| Crystal | Symmetry | Case | Method | Remark | Result | lab value |
|---|---|---|---|---|---|---|
| titanium tantalum selenide (TiTa3Se6) | P6322 | - | r²SCAN | - | average QTAIM charge of Ti 1.52 e; average QTAIM charge of Ta 1.44 e; average QTAIM charge of Se -0.98 e | - |
| intermetallic Mg4AuZn | I422 | - | r²SCAN | - | main component V_zz of the EFG tensor at Au -10.0 ×10²¹ V/m²; η of the EFG at Au 0.00 | - |
| IrP3O9 | P-1 | p-type carriers | HSE06+SOC | The holes are so heavy that they may hop rather than move in bands, which the calculation assumes | S (300 K, doping 1e+21 cm⁻³) 143 uV/K | - |
| MgCu2 | Fd-3m | - | MS2 | - | bulk modulus K 103 GPa | bulk modulus 87.99 GPa (298 K, adiabatic) |